Relaxed structures from a DFT study of interstitial O near the interface of amorphous SiO2 on monolayer MoS2

They can include metastable forms and reference structures, such as a clean host or a free molecule. Learned potentials proposed many of the starting structures, and made any amorphous part.

A periodic cell (H16Mo32O173S64Si82, charge -2), relaxed in HSE06+D3(BJ):
367
Lattice="12.6898 10.9897 0 -12.6898 10.9897 0 0 0 22.2049" pbc="T T T"
S 0.625 5.728 1.4
S -1.033 2.982 1.544
S 2.139 2.961 1.524
S -5.806 5.679 1.498
S 3.736 5.668 1.524
S -7.374 8.428 1.521
S -4.185 8.414 1.51
S -1.029 8.412 1.512
S 2.182 8.432 1.547
S 5.339 8.422 1.506
S 8.515 8.428 1.512
S -12.129 11.198 1.526
S -8.968 11.191 1.522
S -5.787 11.17 1.511
S -2.607 11.16 1.508
S 0.568 11.175 1.51
S 3.744 11.183 1.506
S 6.913 11.164 1.508
S 10.085 11.159 1.502
S -7.363 13.919 1.514
S -4.186 13.913 1.512
S -1.018 13.921 1.513
S 2.149 13.933 1.517
S 5.313 13.935 1.513
S 8.471 13.908 1.5
S -5.761 16.658 1.507
S -2.586 16.661 1.528
S 0.568 16.675 1.529
S 3.724 16.675 1.524
S -1.019 19.415 1.528
S -2.566 5.633 1.562
S 2.154 19.427 1.564
Mo -4.263 4.728 3.042
Mo 5.348 4.755 3.048
Mo -5.773 7.5 3.041
Mo 0.577 7.476 3.042
Mo 3.763 7.505 3.049
Mo 6.932 7.504 3.037
Mo -4.2 10.245 3.042
Mo 8.499 10.245 3.049
Mo -1.014 10.255 3.044
Mo 5.327 10.259 3.042
Mo -5.775 13.002 3.049
Mo -2.605 12.994 3.047
Mo 0.568 13.004 3.048
Mo 3.737 13.011 3.046
Mo 6.896 12.997 3.041
Mo 10.023 12.98 3.038
Mo 0.559 2.037 3.056
Mo 2.097 4.816 3.064
Mo -0.831 4.871 3.078
Mo -2.606 7.503 3.052
Mo -10.545 10.28 3.071
Mo -7.376 10.27 3.051
Mo 2.162 10.281 3.051
Mo 11.67 10.262 3.056
Mo -8.947 13.024 3.054
Mo -4.179 15.743 3.051
Mo -1.016 15.751 3.059
Mo 2.148 15.757 3.067
Mo 5.313 15.768 3.057
Mo -2.603 18.495 3.058
Mo 0.559 18.502 3.071
Mo 3.734 18.496 3.066
S 2.148 2.948 4.602
S -1.053 2.963 4.561
S -2.607 5.635 4.558
S -5.789 5.682 4.599
S 3.751 5.676 4.586
S -7.352 8.422 4.562
S -4.189 8.411 4.583
S -1.019 8.424 4.586
S 2.168 8.434 4.577
S 5.347 8.416 4.561
S 8.495 8.418 4.584
S -12.134 11.204 4.599
S -8.956 11.202 4.592
S -5.779 11.17 4.585
S -2.617 11.151 4.566
S 0.566 11.172 4.586
S 3.746 11.187 4.581
S 6.906 11.168 4.581
S 10.073 11.166 4.577
S -7.358 13.922 4.589
S -4.184 13.909 4.588
S -1.016 13.918 4.571
S 2.152 13.915 4.59
S 5.318 13.922 4.585
S 8.473 13.907 4.579
S -5.763 16.666 4.584
S -2.606 16.66 4.593
S 0.559 16.668 4.608
S 3.734 16.669 4.604
S -1.026 19.422 4.599
S 2.148 19.428 4.604
S 0.589 5.751 4.654
O 0.588 5.907 6.14
H 10.943 12.147 6.431
H -7.792 9.03 6.608
H 4.811 9.007 6.634
H -0.778 6.515 7.094
O -1.563 12.377 7.101
H -0.89 17.583 7.096
O -8.071 9.623 7.316
O 4.558 9.636 7.318
H -1.755 11.488 7.402
O 11.094 12.244 7.374
O 9.605 8.958 7.624
H -2.507 19.171 7.65
O -1.708 3.938 7.703
O -1.536 6.611 7.715
H -2.44 8.245 7.656
O -2.974 9.055 7.728
O -1.691 14.937 7.703
O -1.572 17.6 7.773
O 0.655 2.692 7.915
O 0.658 13.696 7.921
O -5.475 9.837 7.981
O 7.159 9.796 7.966
Si -0.973 13.533 8.041
Si -0.978 2.552 8.071
Si -7.013 10.095 8.422
Si 5.633 10.081 8.42
Si -1.795 5.282 8.6
Si -1.81 16.247 8.646
Si 8.405 9.041 8.679
Si -4.252 9.052 8.703
O -7.332 11.644 8.754
O 5.335 11.633 8.76
O -9.553 13.104 8.871
O 3.13 13.114 8.877
O -4.695 7.564 9.145
Si 1.577 2.313 9.195
O -3.287 5.365 9.225
O 7.988 7.57 9.218
Si 1.574 13.299 9.205
O -3.298 16.341 9.257
O -6.005 5.363 9.501
Si -8.099 12.814 9.53
Si 4.589 12.815 9.534
O -7.166 14.118 9.476
O 5.53 14.112 9.47
O -6.007 16.352 9.534
O -1.262 13.195 9.619
O -1.221 2.267 9.673
O 0.974 0.901 9.784
O -0.663 5.14 9.753
Si -4.603 6.107 9.793
O 5.467 9.239 9.787
O -7.185 9.253 9.79
O 0.956 11.879 9.761
O -0.663 16.111 9.777
Si -4.613 17.097 9.839
O 8.787 9.874 10.007
O -3.924 9.833 10.081
O 1.357 3.46 10.342
O 4.115 5.154 10.298
Si -7.112 15.484 10.32
Si 5.59 15.486 10.301
O 4.12 16.134 10.279
O -1.466 10.721 10.42
O 11.237 10.749 10.448
O 1.332 14.427 10.364
O 1.696 17.012 10.448
Si -0.499 1.06 10.465
O 1.688 6.042 10.452
Si -0.514 12.025 10.451
Si 0.612 4.857 10.679
Si 0.617 15.838 10.708
O 3.683 7.644 10.811
O 3.697 18.631 10.759
Si -8.125 8.939 11.035
Si -2.974 10.678 11.027
Si 9.712 10.707 10.988
Si 3.157 6.171 11.084
Si 4.547 8.947 11.051
O -3.547 12.202 11.136
O 9.128 12.226 11.11
O -8.259 12.535 11.119
O 4.414 12.55 11.123
Si 3.174 17.162 11.066
O -9.179 10.134 11.297
O 3.496 10.149 11.303
O -4.527 6.055 11.415
O -4.523 17.02 11.458
O -6.793 15.322 11.91
O 5.907 15.337 11.893
O -0.196 1.441 12.016
O -2.089 5.975 11.996
O -0.22 12.419 11.995
O -2.081 16.944 12.026
Si -8.903 11.481 12.146
Si 3.767 11.496 12.15
O -3.49 3.653 12.197
O -3.476 14.618 12.211
O 0.213 4.966 12.27
O -7.158 8.763 12.329
O 5.531 8.797 12.335
O 0.226 15.96 12.295
Si -3.494 5.275 12.365
O -5.652 13.119 12.447
Si -4.033 13.108 12.386
O 7.038 13.132 12.445
Si 8.658 13.126 12.366
Si -3.484 16.238 12.398
O 0.798 10.04 12.531
O -2.956 10.053 12.527
O 9.68 10.057 12.484
O 0.805 21.031 12.54
O 3.117 5.894 12.691
O -10.279 12.1 12.704
O 2.385 12.115 12.697
O 3.144 16.904 12.674
O -0.12 7.585 12.756
O -0.118 18.576 12.774
Si -0.76 6.107 12.891
Si -11.807 11.627 12.9
Si 0.862 11.624 12.892
Si -0.752 17.1 12.921
Si -6.578 14.268 13.103
Si 6.118 14.288 13.092
O -7.876 11.057 13.329
O 4.787 11.079 13.339
Si 0.736 8.735 13.476
Si -6.866 9.806 13.534
Si 5.808 9.837 13.543
Si 0.743 19.732 13.488
O -5.35 10.325 13.551
O 7.317 10.366 13.573
O 2.238 8.166 13.727
O -3.561 12.289 13.721
O 9.139 12.301 13.697
O 4.728 13.77 13.75
O 2.247 19.16 13.727
Si -3.792 10.672 13.78
Si 8.887 10.687 13.755
O -7.966 13.749 13.763
O -3.763 5.587 13.917
O -3.745 16.533 13.954
Si 2.804 6.683 14.063
Si 2.815 17.677 14.054
O 0.477 0.849 14.439
O -1.225 5.967 14.44
O 0.434 11.838 14.423
O -5.753 14.878 14.366
O 6.933 14.905 14.358
O -1.216 16.961 14.47
O 4.191 6.793 14.902
O -7.128 9.056 14.925
O 5.539 9.083 14.932
O 0.099 9.25 14.888
O 1.657 16.944 14.942
O 4.186 17.777 14.917
O 0.114 20.244 14.903
O 1.662 5.97 14.986
Si -2.723 6.024 15.066
O 9.42 10.051 15.124
Si -2.715 17.009 15.096
O -3.273 10.053 15.158
O 2.895 3.818 15.295
Si -8.548 13.819 15.278
Si 4.149 13.825 15.265
O 2.883 14.788 15.28
O -3.29 7.457 15.538
O -3.301 18.445 15.535
Si -12.349 10.711 15.586
Si 0.334 10.703 15.57
Si -7.825 7.927 15.836
Si 4.857 7.933 15.825
O -9.032 12.376 15.799
O 3.69 12.374 15.789
Si -5.847 14.643 15.966
Si 6.844 14.665 15.957
Si 1.865 15.768 16.039
Si 1.88 4.786 16.073
Si 9.286 8.899 16.241
O -2.7 4.982 16.296
Si -3.408 8.888 16.263
O -7.412 14.402 16.277
O 5.275 14.422 16.27
O -2.68 15.99 16.343
O -10.974 10.685 16.42
O 1.734 10.685 16.361
O -5.021 13.315 16.422
O 7.675 13.339 16.406
O 0.587 3.906 16.537
O -0.827 11.166 16.542
O 11.844 11.186 16.524
O 0.575 14.888 16.513
O -8.972 8.647 16.716
O 3.704 8.63 16.717
O -5.238 4.904 16.822
O -5.229 15.875 16.822
O -6.707 7.361 16.876
O 5.988 7.371 16.854
O 7.882 9.137 17.041
Si -9.95 11.791 16.991
Si 2.748 11.783 16.957
O -4.815 9.121 17.052
O -2.156 19.927 17.24
O -2.163 8.932 17.265
O 2.514 5.397 17.438
O 2.497 16.392 17.396
Si -3.754 4.894 17.521
Si -3.758 15.866 17.544
O -3.001 12.078 17.569
O 9.673 12.081 17.573
O 1.927 1.978 17.727
O 1.936 12.964 17.689
Si -4.247 13.051 17.832
Si 8.441 13.075 17.822
Si 0.678 3 17.905
Si -5.965 8.368 17.935
Si 6.721 8.384 17.909
Si -1.457 11.785 17.882
Si 11.223 11.795 17.873
Si 0.683 13.981 17.88
O -9.005 11.005 18.03
O 3.665 10.997 18.019
Si -8.793 9.404 18.139
Si 3.887 9.397 18.132
O -0.662 2.167 18.233
O -0.648 13.148 18.232
O -3.64 3.503 18.329
O -3.639 14.471 18.34
O -3.419 6.12 18.48
O -7.205 9.257 18.537
O 5.482 9.271 18.515
O -3.459 17.08 18.531
O 0.02 8.494 18.65
O 0.015 19.477 18.646
Si -1.497 9.062 18.728
Si -1.498 20.055 18.708
H 6.876 11.77 18.791
H -5.926 11.856 18.759
Si 2.138 5.223 19.019
O 11.3 10.662 19.035
O -5.234 12.482 18.968
O 7.426 12.535 18.952
Si 2.148 16.215 18.987
O 1.032 4.022 19.106
O -9.937 8.803 19.101
O 2.759 8.79 19.108
O -1.388 10.661 19.052
O 1.067 14.993 19.081
O -5.195 7.785 19.218
O 7.476 7.801 19.204
O 1.484 6.566 19.605
Si 1.319 8.171 19.583
O 1.504 17.554 19.574
Si 1.322 19.157 19.57
Si -3.744 7.186 19.658
O -2.513 8.263 19.714
H 3.983 15.127 19.706
Si -3.762 18.201 19.654
O -2.528 19.263 19.684
O 3.505 4.858 19.792
O 3.482 15.929 19.843
H 3.517 4.896 20.75
O 0.913 8.797 20.998
O 0.91 19.756 20.996
O -3.976 6.489 21.071
O -3.865 17.59 21.128
H -4.686 17.224 21.462
H -3.269 6.257 21.686
H 1.483 8.685 21.77
H 1.497 19.668 21.757
